First-principles data

A surface Hf atom (bonded to 3 O and 3 F, and to N of the adsorbate; 2.7 Å below the adsorbate-free surface's top heavy atom) beside intact adsorbed HNMe2 on amorphous HfO$_2$ with 6.7 F atoms/nm² (θ = 0.84 nm⁻²) was studied in r2SCAN ΔSCF on r2SCAN+rVV10 geometries (remark: its lab check passed, but had no case like this; one small patch, and a learned potential made the glass; the surface is metastable, as it has a lower form; its calibration, in a metal, may not carry over; a bond of the surface opens; less sure for a transition metal in a compound), where its core-level Hf 4f7/2 binding energy (from the vacuum level of the adsorbate-free surface, calibrated to one measured line) equals 22.45 eV.